First-principles data

## a-InGaZnO4 functionalized with OH at 6.9 groups/nm², surface Zn atom (bonded to 4 O; 2.6 Å below the adsorbate-free surface's top heavy atom) beside intact adsorbed HF, coverage 0.86 per nm²
r2SCAN+rVV10 results
remark: one small patch, and a learned potential made the glass; the surface is metastable, as it has a lower form; at best metastable, as a reacted form is lower; a bond of the surface opens
d_min(Zn–O): 1.89 Å
longest Zn–O bond length: 2.02 Å